Simulation summary

compound; space group; method; formation energy [eV/atom]; experimental value
Au2Ag3K; Cmmm, orthorhombic; r²SCAN; -0.1; -
VO; P63/mmc, hexagonal; r2SCAN+U; -2.1; VO (NaCl type, Fm-3m): formation enthalpy = -431 kJ/mol